With r²SCAN, we obtain for BaW2P2 in I4/mmm an E_f of -0.60 eV/atom.